Simulation summary

| crystal | symmetry | functional | ΔEf [eV/atom] |
|---|---|---|---|
| HfTiMo2Si4 | Pmm2 | rev-vdW-DF2 | -0.31 |